According to r2SCAN+rVV10, the reaction [C2H3O2]* + AlMe2(OiPr) → Me* + [C2H3O2]AlMe(OiPr)* (AlMe2(OiPr) = isopropoxodimethylaluminium) at a full inhibitor layer of acetic acid (bound by AcOH → C2H3O2* + ½ H2; 7.6 per nm²) on bare Ru(0001) (1.57 nm² cell) has an atoms-in-molecules (AIM) charge of the reacting Ru atom at the transition state of 0.17 e, an atoms-in-molecules (AIM) charge of the reacting O atom at the transition state of -1.26 e, an atoms-in-molecules (AIM) charge of the reacting Al atom at the transition state of 2.48 e and an atoms-in-molecules (AIM) charge of the reacting C atom at the transition state of -0.46 e.
At the r2SCAN+rVV10 level, the reaction Ru(CO)3(dmbd·H)* + H2 → Ru(CO)2(dmbd·H)(H2)* + CO on methylated amorphous SiO2 (a model of SiOCH), with 2.8 Si-CH3 and 1.4 OH per nm², carrying the product of O-H* + Ru(dmbd)(CO)3 → O-Ru(CO)3(dmbd·H)* (A = 1.45 nm² per cell) (remark: one patch of a glass that a learned potential made; the saddle may be that of another motion; the slab may have a lower form) shows an atoms-in-molecules (AIM) charge of the reacting Ru atom at the transition state of 1.01 e and an atoms-in-molecules (AIM) charge of the reacting C atom at the transition state of 1.21 e.
According to r2SCAN+rVV10, the reaction N-H* + Ru(acac)3 → N-Ru(acac)2* + Hacac (Ru(acac)3 = tris(acetylacetonato)ruthenium) on AlN(0001) with 0.75 ML NH2 + 0.25 ML NH3 on the surface Al atoms (A = 1.00 nm² per cell) (remark: crowded by its periodic images; the polar slab has an unscreened field) has an atoms-in-molecules (AIM) charge of the reacting Ru atom at the transition state of 1.58 e.